{"compound": "amorphous InGaZnO4 of low density (5.53 g/cm³)", "system": "O atom (bonded to 2 In and 1 Ga; 2.95 Å from the defect) at an O vacancy (charge +2; the missing O was bonded to 1 In, 1 Ga and 2 Zn; nearest metals Ga at 2.4 Å, In at 2.5 Å, Zn at 2.5 Å, Zn at 2.8 Å and Ga at 3.2 Å)", "method": "r²SCAN", "remark": "such values missed their lab check; a learned potential made the glass", "nuclear quadrupole coupling constant C_Q of ¹⁷O [MHz]": 6.09, "asymmetry parameter of the nuclear quadrupole interaction": 0.19}